First-principles data

Compound	System	Method	Remark	Result
otherwise clean Si(001)-(2×1) surface	band of the Ge-H stretch of GeH bonded to three Si (one mode per cell) at the reacting site before the step H* + H* → H2(g) (at the two atoms of one dimer (Si-H and Ge-H)), cell covering 2.4 square nanometres	DFT-PBEsol	not checked against measurements	infrared intensity I⊥ (per cell, field perpendicular to the surface plane) 17 km/mol
CH3CH2CH2* dissociation to CH3CH2CH* + H* at the (111) surface of platinum	-	harmonic transition-state theory on RPBE//rev-vdW-DF2	-	log10(kf/s⁻¹) at 200 °C 5.8; log10(kf/s⁻¹) at 300 °C 7.1; log10(kf/s⁻¹) at 400 °C 7.9; log₁₀(k_−1/s⁻¹), reverse step, per site with θ = 1 for each reacting adsorbate, T = 300 °C 6.9
non-crystalline Al2O3 with 7.2 surface OH groups per square nanometer	reaction O-H* + MoOCl4 → O-MoOCl3* + HCl, cell footprint 1.11 nm²	rev-vdW-DF2//r²SCAN+rVV10	r2SCAN+rVV10 missed its lab check on barriers; includes a surface proton's move; one patch of a glass that a learned potential made; other bonds change too; the slab has a lower form	activation barrier relative to the adsorbed state 0.32 eV
oxygen vacancy after NH addition in the near-interface region of an all-amorphous SiO2-on-InGaZnO4 stack (model #2)	d_int = 6.6 Å (in a-InGaZnO4, from interface #1)	TASK	one site in one model; shallow levels aren't counted; the passivant doesn't stay bonded at the defect	equilibrium charge state for EF = E_VBM of a-InGaZnO4 1 e; q(EF = E_CBM), a-InGaZnO4 0.00 e
intermediate in the aqueous cleavage of the Si-O bond of Si(OH)-O at a corner of the prism Si6O9, on the edge between its two triangles, whose other corners bear H (a cluster model of SiO2) by F⁻	3 further explicit waters, etchant at 1 mol/L, associative path; at this point: adduct	B3LYP-D4/C-PCM	-	Si–O distance to the leaving group 1.679 Å; d(Si–F) of the new bond 1.736 Å; angle of the new bond relative to the bond to the leaving group 89 °
gas-phase negative ion formation via e⁻ + MnO3Cl → MnO3 + Cl⁻	-	B2GP-PLYP-D3(BJ)//ωB97X-D3(BJ)	not checked against measurements; the double hybrid and the other functionals disagree	thermochemical threshold at 0 K 0.29 eV
the gas-phase abstraction Mo(N(CH3)2)4 + H → Mo(CH3NCH2)(N(CH3)2)3 + H2	-	ωB97X-D3(BJ)	-	entropy of reaction at 298 K and 1 bar 23.9 J/(mol K); zero-point energy correction to the reaction enthalpy -2.6 kJ mol⁻¹
hydroxylated m-HfO2(-111) with terminal and bridging OH coverages of 2.3 and 2.3 nm⁻²	O atom (in C2H7HfO3; bonded to H and Hf) of the adsorbed product of the step O-Hf(OMe)3* + H2O → O-Hf(OH)(OMe)2* + MeOH (earlier: Hf(OMe)4 monomer binds at O-H and loses OMe as MeOH), θ = 0.76 nm⁻²	HSE06 ΔSCF on r²SCAN+rVV10 geometries	its lab check passed, but had no case like this; the product may have lower forms	O 1s core-level binding energy (CLBE, from the surface's pre-adsorption vacuum level, aligned to one measured peak) 537.00 eV; O 1s binding energy shift relative to the substrate peak 1.80 eV